Calculated properties

| Crystal | Case | Method | Remark | Result |
|---|---|---|---|---|
| thermal ALD of Mo on Mo(111) using Cp2MoH2 followed by O3 | doses: 10 Pa for 2 s then 100 Pa for 10 s, with 5 s purges | a mean-field microkinetic model on r2SCAN+rVV10//rev-vdW-DF2 (worse than guessing on published processes) | this model missed its lab check; the growth of metal is probably false, as such processes give oxides; the precursor already loosens a ligand as it lands; the model has no sink for the precursor's carbon, so any that stays limits growth; saturation is unsure, as dense layers rebuild the surface; no growth of Mo, with solid MoO2 favoured; that may be false, as this functional puts deposition too far uphill | net GPC (Mo, 100 °C) 0.00 atoms/nm²; net GPC (Mo, 200 °C) 0.00 atoms/nm² |
| thermal ALD of MoSi2 on Mo/Si-terminated tetragonal MoSi2(110) from MoCl4, then SiH3N(CH3)2 | doses: 10 Pa for 2 s then 100 Pa for 10 s, with 5 s purges | a mean-field microkinetic model on r2SCAN+rVV10//rev-vdW-DF2 (worse than guessing on published processes) | this model missed its lab check; saturation is unsure, as dense layers rebuild the surface; no growth of MoSi2; that may be false, as this functional puts deposition too far uphill; not yet steady | net GPC (Mo, 200 °C) 0.031 atoms/nm²; net GPC (Si, 200 °C) 0.062 atoms/nm² |